Computed values

amorphous TiSi2O6, one CH4 molecule
functional: r²SCAN+rVV10
remark: not checked against measurements; a learned potential made the glass; in some cells a lower path may be missing, or counted from a lower form of the glass
median diffusion barrier over 5 cells (highest point on the lowest-barrier path through the glass, relative to the lowest-energy site): 1.90 eV
migration energy E_m including zero-point energy (highest point of the easiest path across the glass, relative to the most stable site, 5-cell median): 2.01 eV